Simulation summary

crystal  case  theory  net charge of the reacting Co atom from Bader analysis of the transition state [e]
hydroxylated monoclinic HfO2(-111), with 2.3 terminal OH and 2.3 bridging OH per nm²  reaction O-H* + CoCp2 → O-Co(C5H5)* + CpH (first ligand exchange), 1.31 nm² cell  r2SCAN+rVV10  0.90